formula; symmetry; method; remark; energy of mixing ΔE_mix (reference states: Cs2TiBrI5 and Cs2TiBrCl5, both in space group I4mm) [meV/atom]
Cs2TiBrI4Cl; Cm; HSE06+D3(BJ)-ATM; doubtful: it includes the strain energy of another functional's geometry; 9.508